Crystal; Space group; System; Functional; Remark; Result; observed
Sr₃Ga₂O₆; I4/mmm; -; DFT-HSE06; -; computed bandgap 2.8 eV; -
Tl2CdSnS4; I-42m; -; DFT-HSE06; -; "computed direct band gap 1.44 eV; computed electronic band gap E_g with SOC included 1.22 eV"; -
CdZn4Se5; I-4; temperature: 300; DFT-r2SCAN; -; phonon thermal conductivity along the c axis at room temperature from r2SCAN Boltzmann transport calculations 8.20 W/(m K); -
Sc₂Ru₅B₄; Pbam; -; DFT-r2SCAN; -; formation energy per atom -0.7 eV atom⁻¹; -
CsAsCl₄; P2₁; -; r2SCAN+rVV10; -; average volume per atom 32 Å3/atom; -
Nb2Se2S; P21/m; -; DFT-r2SCAN; -; "density ρ 6.24 g/cm³; E_compound − E_competing phases 50 meV atom⁻¹; cohesive energy E_c 5.27 eV atom⁻¹; Fermi-level density of states 0.46 per eV per atom"; -
YbIn₃; Pm-3m; (110) face; DFT-r2SCAN; -; specific surface energy 0.9 J m-2; -
HfTiN; I41md; -; r2SCAN, at 300 K with vibrations; -; r2SCAN volume at room temperature including vibrational effects 14.29 Å3/atom; -
SrIn2P2; P63/mmc; -; r2SCANh; -; "computed direct band gap 1.17 eV; computed electronic band gap E_g with SOC included 1.17 eV; density ρ 4.80 g/cm³; E_compound − E_competing phases -73 meV atom⁻¹"; -
Ti₂Mo₄Si₅; Ibam; -; DFT-r2SCAN; -; average volume per atom 14 Å3/atom; -
Ho₁₀Tl₃Bi₃; P-62m; -; r2SCAN+rVV10, from the optical spectrum; -; conduction-electron plasma energy 1.48 eV; -
TiTa2C3; Immm; -; DFT-r2SCAN; -; "principal plasma energy ratio ħω_p,mid/ħω_p,max 0.98; fraction of incident solar radiation absorbed by a flat surface 42 %; visible light transmittance of a film 10 nm thick 49 %; plasmonic figure of merit −ε′/ε″ at 633 nm 0.16; reflectivity R(λ = 633 nm) 43 %; variation of reflectance R with polarisation at 633 nm 0 points"; -
Li4Ni3Mn5O16; P2/m; -; DFT-HSE06; -; "HSE06 frequency of the strongest IR mode 436 cm^-1; integrated molar absorption coefficient of the strongest IR line at the HSE06 level 5673 km/mol per formula unit; volume-normalized sum of all IR mode intensities calculated with HSE06 86.09 km/mol per Å³; fraction of the total IR intensity in the strongest line (HSE06) 25 %; maximum phonon frequency ω_max at Γ (HSE06, no NAC) 683 cm^-1"; -
Ga4SnSb2Te; I-42m; -; Boltzmann equation in r2SCAN+rVV10; -; "Wigner coherence term as a fraction of the total lattice thermal conductivity at room temperature (r2SCAN, Boltzmann transport) 1.04 %; ratio of largest to smallest principal lattice thermal conductivity at room temperature from the phonon Boltzmann equation at the r²SCAN level 1.12; lowest directional κ_L at room temperature (r2SCAN, phonon BTE) 13.39 W/(m K); mean relative phonon linewidth at room temperature (BTE, r2SCAN) 0.74 %; average κ_L at room temperature (BTE, r2SCAN) 14.43 W/(m K); direction-averaged lattice thermal conductivity κ_L for 20 nm grains at room temperature from dispersion-corrected r2SCAN 2.83 W/(m K)"; -
AgAlTe2; I-42d; -; Boltzmann equation in r2SCAN; -; "Wigner coherence term as a fraction of the total lattice thermal conductivity at room temperature (r2SCAN, Boltzmann transport) 4.97 %; ratio of largest to smallest principal lattice thermal conductivity at room temperature from the phonon Boltzmann equation at the r²SCAN level 1.05; lowest directional κ_L at room temperature (r2SCAN, phonon BTE) 1.56 W/(m K); mean relative phonon linewidth at room temperature (BTE, r2SCAN) 2.55 %; average κ_L at room temperature (BTE, r2SCAN) 1.61 W/(m K); direction-averaged κ_L (r2SCAN, 300 K, 20 nm grains) 0.613 W/(m K)"; -
Pb3WO6; C2/c; -; DFT-HSE06; -; computed direct band gap 3.54 eV; -
dysprosium orthoaluminate (DyAlO₃); Pnma; -; r2SCAN0; -; ε_s 15; static permittivity = 17.6 (ceramic, at 10 GHz)
CdZnSeS; R3m; -; strained cells' levels (r2SCAN, without spin-orbit coupling); -; hole deformation potential Ξ_h 2.8 eV; -
Ag₂MgSiTe₄; I-4; temperature: 300; DFT-r2SCAN; -; phonon thermal conductivity along the c axis at room temperature from r2SCAN Boltzmann transport calculations 1.00 W/(m K); -
Sn₂Sb₂Se₅; P-3m1; -; DFT-r2SCAN; -; "density ρ 5.80 g/cm³; E_compound − E_competing phases 36 meV atom⁻¹; cohesive energy E_c 3.02 eV atom⁻¹"; -
Hf₃GaC; Cmcm; -; the bands' velocities (r2SCAN, with PBEsol's spin-orbit correction); -; plasma energy ħω_p calculated with r2SCAN, including any SOC shift 4.18 eV; -
PbTi₂SnO₆; Amm2; -; DFT-r2SCAN; -; incompressibility 75 GPa; -
Ag₁₃Cd₃; Amm2; -; r2SCAN+D4; -; "photon-energy span of the hyperbolic band 0.00 eV; C*_ab 21; lightness index L* 98; colour coordinate a* -8; CIE 1976 colour parameter b* 20; smallest principal plasma frequency ħω_p 8.26 eV"; -
CaEuTbNbO₆; P-1; (1-10) face; DFT-r2SCAN; may be polar; specific surface energy 1.2 J m-2; -